Computed values

DFT (r2SCAN) gives sigma-5 (310)[001] symmetric tilt grain boundary in fcc Cu with Cl impurity (1 solute atom per 0.81 nm²) (remark: this method missed its lab check) a segregation energy at the most stable site, relative to a substitutional site in bulk Cu (negative = favorable segregation) of -1.25 eV.

DFT (PBEsol) gives nickel at the coincidence-lattice interface of copper (111) with the tantalum-terminated (0001) face of WC-type TaN (one impurity atom per 0.66 nm², near-coincidence match of 4:3 surface cells, in-plane rotation 30°, misfit accommodated by straining TaN -0.6% and -0.6%) (remark: not checked against measurements; an idealized interface, with no sites tried inside the TaN) a segregation energy at the most stable site, relative to a substitutional site in bulk Cu (negative = favorable segregation) of -0.29 eV.